| compound | symmetry | system | functional | remark | result |
|---|---|---|---|---|---|
| Hf5Nb3N8 | P2/m | [100] axis strained uniaxially by -1% | revPBE | - | average DOS within approximately ±0.4 eV of the Fermi level 0.318 states/eV per atom |
| PbSi5C5Sn | Cm | on the lattice of GeSi5C5Sn | PBE | - | average DOS within approximately ±0.4 eV of the Fermi level 0.181 states/eV per atom |
| W4SeTe7 | Pm | biaxially strained by +3% in the (001) plane, cell otherwise fixed | LDA | - | average DOS within approximately ±0.4 eV of the Fermi level 0.314 states/eV per atom; strain energy 28.18 meV per atom; mean biaxial stress (tension positive) 5.873 GPa |
| KOs2O6 | Fd-3m | - | PBEsol | - | average DOS within approximately ±0.4 eV of the Fermi level 0.584 states/eV per atom |
| Ti4S6TeSe | Pm | - | r²SCAN+rVV10 | - | average DOS within approximately ±0.4 eV of the Fermi level 0.241 states/eV per atom |
| HfTi2TaSi8 | Pm | - | WC | - | average DOS within approximately ±0.4 eV of the Fermi level 0.373 states/eV per atom |
| NaMo2O4 | Fd-3m | - | PBE | not the ground state | average DOS within approximately ±0.4 eV of the Fermi level 0.611 states/eV per atom; spin polarization near EF 56.58 %; largest on-site spin moment 1.170 μB |
| Zn2Cd3Sn3O8 | P4mm | at 2 GPa | r²SCAN+rVV10 | - | average DOS within approximately ±0.4 eV of the Fermi level 0.210 states/eV per atom |